Simulation summary

DFT-r2SCAN predicts that tetragonal Al2Pd9Hf (space group P4/mmm) has an interband ε2 at 0.5 eV of 56, an interband ε2 at 0.75 eV of 45, an interband ε2 at 1 eV of 24, an interband ε2 at 1.25 eV of 21, an interband ε2 at 1.5 eV of 26 and an interband ε2 at 2 eV of 30.
DFT-r2SCAN predicts that Nb2Ru3Zn (space group Cmmm) has an interband ε2 at 3 eV of 32 and an interband ε2 at 5 eV of 13.
r2SCAN+rVV10 predicts that NiTeS (space group P3m1) has an interband ε2 at 3 eV of 8.2 and an interband ε2 at 5 eV of 4.7.
DFT-r2SCAN gives tetragonal Cu2AsSe4 (space group P-42m) an interband ε2 at 3 eV of 6.3 and an interband ε2 at 5 eV of 5.5.
r2SCAN+rVV10 predicts that monoclinic La6SbP2S3 (space group C2/m) has an interband ε2 at 3 eV of 5.7 and an interband ε2 at 5 eV of 6.7.
r2SCAN+rVV10 gives rhombohedral BiLa2S (space group R-3m) an interband ε2 at 0.5 eV of 13, an interband ε2 at 0.75 eV of 14, an interband ε2 at 1 eV of 8.2, an interband ε2 at 1.25 eV of 6.4, an interband ε2 at 1.5 eV of 6.7 and an interband ε2 at 2 eV of 5.3.
DFT-r2SCAN predicts that hexagonal Ti4N3S (space group P63/mmc) has an interband ε2 at 0.5 eV of 67, an interband ε2 at 0.75 eV of 39, an interband ε2 at 1 eV of 68, an interband ε2 at 1.25 eV of 45, an interband ε2 at 1.5 eV of 33 and an interband ε2 at 2 eV of 14.
DFT-r2SCAN predicts that ScTiPt6 (space group P4/mmm) has an interband ε2 at 3 eV of 30 and an interband ε2 at 5 eV of 7.4.